Calculated properties

compound & symmetry & method & result \\
\hline
C2H10CeCl3O3 & #2 & r²SCAN+rVV10 shifted to the HSE06 gap & refractive index at 589 nm (at 39° from c) 1.55; refractive index at 589 nm (at 8° from a) 1.58; refractive index at 589 nm (at 17° from b) 1.61 \\
K2ZrTe3O12 & R-3m & r²SCAN shifted to the HSE06 gap & refractive index at 589 nm (across c) 1.82; refractive index at 589 nm (along c) 1.87 \\
tetragonal CeCm(PO$_{4}$)$_{2}$ & #119 & r²SCAN+U shifted to the HSE06 gap & refractive index at 589 nm (across c) 1.71; refractive index at 589 nm (along c) 1.78 \\
RbNdIn$_2$I$_6$ & R3 & r²SCAN+rVV10 shifted to the HSE06 gap & refractive index at 589 nm (across c) 2.31; refractive index at 589 nm (along c) 2.23 \\